We ran PET-OMat-S (machine-learned potential) on ZrHfN2 (Pmmn) and found that its formation enthalpy is -1.82 eV per atom. When CaB2PtO6 (R-3) is calculated with DFT-PBEsol, the calculated electronic band gap is 2.16 eV.